DFT results

formula, space group, case, method, remark, static relative permittivity, measured
monoclinic Na2MgZrSe4, "P2/m, #10", +1% biaxial strain in the (010) plane, DFT-PBEsol, doubtful, 45.8, -
InVO4-V, -, -1.5% biaxial strain in the (100) plane, DFT-PBEsol, -, 36.7, -
BaSrZnB2O6, Cm, -, r²SCAN+D3(BJ), -, 12.9, -
tetragonal Rb2GeF4Br2, "I4/mmm, #139", +0.75% biaxial strain in the (100) plane, DFT (r2SCAN), -, 4.7, -
monoclinic Na2LaYSe4, "P2/m, #10", -, DFT-PBEsol, -, 14.7, -
Na3LiSn2O6, P1, -, DFT (r2SCAN), -, 6.7, -
Ba3Zr2SnO9, P-3m1, -, DFT-PBEsol, doubtful: two programs disagree under PBEsol, 36.3, -
tetragonal FrLiHgS2, "I-4m2, #119", +1.5% shear strain between [110] and [001], DFT-PBEsol, doubtful, 13.8, -
trigonal PbSWO6, "P3, #143", -, DFT-PBEsol, -, 17.8, -
rhombohedral MgCdZnMoO6, "R3, #146", -, DFT-PBEsol, -, 25.8, -
tetragonal Ca3Al2O6, "I4/mmm, #139", -, DFT-PBEsol, -, 18.0, "Ca3Al2O6 (Pa-3): static permittivity 14.5 (ceramic, microwave frequency, sintered at 1425 C)"
monoclinic Na2Al2SSe3, "C2, #5", on the lattice of Ag2Al2SSe3, DFT (r2SCAN), -, 6.1, -